Computed values

With AM05, we obtain for Mg$_{16}$O$_4$AsS$_{11}$ (space group Cm, no. 8) a theoretical energy gap between occupied and unoccupied states of 0.416 eV.

Calculations on Au replacing Al in α-Al$_2$O$_3$ (space group R$\bar{3}$c, no. 167) (1 in 16) with DD-RSH-CAM yield a theoretical energy gap between occupied and unoccupied states of 5.031 eV, a net spin magnetisation per cell of 2 Bohr magnetons and a maximum spin magnetic moment on a single atom of 0.954 Bohr magnetons.